With r²SCAN shifted to the HSE06 gap, we obtain for NaAgHfF6 (P-31c) an onset of direct absorption at 1 per μm of 6.20 eV, a theoretical onset above band gap of 0.99 eV, an onset of direct absorption at 10 per μm of 7.45 eV, a direct absorption at 589 nm of 0.00 per μm and an efficiency of an ideal solar cell 0.5 μm thick by direct absorption of 0.0 %.
Calculations on In2BiSb (P-4m2) with r²SCAN+rVV10 yield a states at the Fermi level per eV per atom of its element (In 5s) of 0.00, a states at the Fermi level per eV per atom of its element (In 5p) of 0.001, a states at the Fermi level per eV per atom of its element (Bi 6s) of 0.00, a states at the Fermi level per eV per atom of its element (Bi 6p) of 0.008, a states at the Fermi level per eV per atom of its element (Sb 5s) of 0.00 and a states at the Fermi level per eV per atom of its element (Sb 5p) of 0.007.
Calculations on HP2-SiS2 (P21/c) with r2SCAN yield a bulk over shear modulus of 1.58, a longitudinal sound speed of 4.47 km/s, a transverse sound speed of 2.62 km/s, a mean sound speed of 2.91 km/s, a Debye temperature of 305 K and a minimum lattice thermal conductivity of 0.67 W/(m K).
With r²SCAN+U, we obtain for K2InUBr6 (C2/m) an electron mass (along b) of 0.75 m_e, an electron mass (at 8° from c) of 1.1 m_e and an electron mass (at 8° from the normal to the bc plane) of 2.7 m_e.
With HSE06, we obtain for SrCaF4 (I41/amd) a theoretical band gap of 9.17 eV.
With r2SCAN, we obtain for Na2Mn2GeS6 (C2/m) a nearest neighbours (Mn–S) of 2.35 Å, a nearest neighbours (Ge–S) of 2.36 Å and a nearest neighbours (Na–S) of 2.83 Å.
With r2SCAN, we obtain for Zr6Ge2B (P-62m) a volume of 19.1 Å³ per atom.
Calculations on Na3BiPu2Se6 (C2/m) with r²SCAN+rVV10 yield a mean Bader basin volume (Na) of 9.7 Å³, a mean Bader basin volume (Bi) of 23.3 Å³, a mean Bader basin volume (Pu) of 21.6 Å³ and a mean Bader basin volume (Se) of 36.9 Å³.